Calculated properties

[rev-vdW-DF2 on r2SCAN+rVV10 geometries] glassy GeS2, one Ne atom, at one cell's bottleneck, in a ring of 9 Ge and 9 S atoms, centred 2.63 Å from the nearest atom of the undisturbed glass, closest contact Ne to S 2.94 Å (remark: not checked against measurements; a learned potential made the glass): permeation energy barrier ΔE_perm (top of the easiest pathway through the glass, with the free gas as zero) = 0.14 eV, percolation barrier for diffusion through the glass, measured from the deepest site = 0.21 eV
[PBE0-D3(BJ) on r2SCAN+rVV10 geometries] silicon-rich amorphous SiN:H containing 13 at.% hydrogen (modeled as Si52N56H16), one H2 molecule, at one cell's bottleneck, in a ring of 6 Si and 4 N atoms, centred 1.81 Å from the nearest atom of the undisturbed glass, closest contact H to N 1.81 Å (remark: not checked against measurements; the glass is a bond-switching model): permeation energy barrier ΔE_perm (top of the easiest pathway through the glass, with the free gas as zero) = 1.27 eV, percolation barrier for diffusion through the glass, measured from the deepest site = 1.43 eV
[PBE0-D3(BJ) on r2SCAN+rVV10 geometries] amorphous Sc2O3, one Ar atom (remark: not checked against measurements; a learned potential made the glass; in some cells a lower path may be missing, or what the saddle joins is unconfirmed, or the top is approximate, as no saddle converged, or the gas only turns or shifts at the saddle): median permeation activation energy EP (5 cells, maximum along the most favorable pathway through the glass, measured from the free gas) = 4.85 eV, overall diffusion barrier along the optimal minimum-energy path (MEP) through the glass, referenced to the lowest-energy site (5-cell median) = 3.18 eV
[r2SCAN+rVV10] p-OSG (SiCOH) with 2 CH3 per 3 Si (cell composition Si27C18O45H54), one NO molecule (remark: not checked against measurements; the glass is a bond-switching model; the search can miss sites where the gas takes an electron or reacts; in some cells the top is approximate, as no saddle converged, or a lower path may be missing): median permeation activation energy EP (5 cells, maximum along the most favorable pathway through the glass, measured from the free gas) = -0.13 eV, permeation activation energy EP including zero-point energy (highest point of the easiest path across the glass, gas-phase reference, 5-cell median) = -0.12 eV, overall diffusion barrier along the optimal minimum-energy path (MEP) through the glass, referenced to the lowest-energy site (5-cell median) = 0.12 eV, ZPE-corrected diffusion barrier (highest point on the lowest-barrier path through the glass, relative to the most stable site, median of 5 cells) = 0.11 eV
[PBE0-D3(BJ) on r2SCAN+rVV10 geometries] glassy HfO2, one triplet O2 molecule, at one cell's bottleneck, in a ring of 4 Hf and 4 O atoms, centred 1.77 Å from the nearest atom of the undisturbed glass, closest contact O to O 2.09 Å (remark: not checked against measurements; a learned potential made the glass; the search can miss sites where the gas takes an electron or reacts; for the intact gas, which may also react with the glass; the gas is partly an ion, which semilocal DFT favours; some of the gas's spin passes to the glass; a lower path may be missing): permeation energy barrier ΔE_perm (top of the easiest pathway through the glass, with the free gas as zero) = 4.90 eV, percolation barrier for diffusion through the glass, measured from the deepest site = 3.29 eV
[r2SCAN+rVV10] amorphous TiSi2O6, one CH4 molecule (remark: not checked against measurements; a learned potential made the glass; in some cells a lower path may be missing): median permeation activation energy EP (5 cells, maximum along the most favorable pathway through the glass, measured from the free gas) = 1.80 eV, permeation activation energy EP including zero-point energy (highest point of the easiest path across the glass, gas-phase reference, 5-cell median) = 1.94 eV
[PBE0-D3(BJ) on r2SCAN+rVV10 geometries] glassy GeSe2, one CO molecule, at the bottleneck of one simulation cell, centered 2.36 Å from the nearest atom of the unperturbed glass, shortest guest–host contact O···Se 3.06 Å (remark: not checked against measurements; a learned potential made the glass; one of the path's saddles is unconfirmed, so the barrier may be too low): permeation energy barrier ΔE_perm (top of the easiest pathway through the glass, with the free gas as zero) = 0.49 eV, percolation barrier for diffusion through the glass, measured from the deepest site = 0.83 eV